Calculated properties

Formula	Symmetry	System	Method	Remark	Surface energy [J/m2]
SrCu3	P63/mmc, no. 194	(10-10) surface, d_slab = 10.8 Å	PET-MAD-S 1.6 (machine-learned potential)	-	1.30
BaSO4	Pnma, no. 62	(001) surface, d_slab = 3.6 Å	r2SCAN	-	0.42
MnGe	P6/mmm, no. 191	(10-10) surface, d_slab = 7.2 Å	MACE-MPA-0 (machine-learned potential)	-	1.17
MgNi3	P63/mmc, no. 194	(0001) surface, d_slab = 4.1 Å	SevenNet-l3i5 (machine-learned potential)	-	1.47
SnGe3Se3Te	Cm, no. 8	(010) surface, d_slab = 8.1 Å	PBEsol	-	0.31
LuAu3	Pmmn, no. 59	(100) surface, d_slab = 7.4 Å	r²SCAN+rVV10	-	1.36
RhAg8	I4/mmm	(100) surface, 8.5 Å film	MACE-MPA-0 (machine-learned potential)	-	0.88
SrMnTeO6	P312, no. 149	(11-20) surface, d_slab = 5.1 Å	PET-OMat-S (machine-learned potential)	-	1.00
Ag2CdGeSe3Te	Cm	(010) surface, 8.4 Å film	HSE06	-	0.28
MgAu6Zn5	Immm	(001) surface, 19.7 Å film	SevenNet-l3i5 (machine-learned potential)	-	0.67
Lu2TiO5	Cmcm, no. 63	(001) surface, d_slab = 5.1 Å	r2SCAN	-	1.62
RbUAuSe3	Cmcm, no. 63	(110) surface, d_slab = 4.0 Å	r2SCAN	doubtful: it includes the strain energy of another functional's geometry	0.55